Simulation summary

Crystal  Symmetry  Case  Theory  Result  experimental value
CdMnSe2  Cm  P substituting for Se (next to 3 Cd and 1 Mn), 1 in 16  HSE06  theoretical widest DOS gap near the Fermi level E_F 1.302 eV; theoretical highest occupied to lowest unoccupied eigenvalue gap 0.449 eV; cell spin magnetic moment 1 μ_B; largest single-site spin moment (m_max) 4.395 μ_B  -
trigonal C5Si3Ti2  P3m1  -  MS2  theoretical widest DOS gap near the Fermi level E_F 1.391 eV; theoretical highest occupied to lowest unoccupied eigenvalue gap 1.391 eV  -
tetragonal HfO4Si  I41/amd  (110) facet, 4.7 Å film  LDA  ionization potential (IP) 8.03 eV  -
zinc-blende InSb  -  (110) facet, 9.2 Å film  HSE03  ionization potential (IP) 4.84 eV  ionisation energy = 4.77 eV (single crystal, (110) face, 300 K, p-type, 5e14 cm-3, photoelectric emission)
stishovite (SiO2)  P42/mnm  (100) surface, 6.4 Å film  PBEsol  conduction band minimum below the vacuum level 4.19 eV  SiO2 (amorphous): electron affinity = 0.9 eV (300 K, approximate)
BaSeO3  P21/m  -  PBEsol  volume 17.2 Å³/atom  -
orthorhombic ordered Sn0.5Ge0.5O2  Cmmm  (010) facet, 6.6 Å film  HSE06@PBE  theoretical VBM–CBM gap 2.86 eV  -
orthorhombic GeHfO4  Cmmm  (010) facet, 13.4 Å film  PBEsol  ionization potential (IP) 7.45 eV  -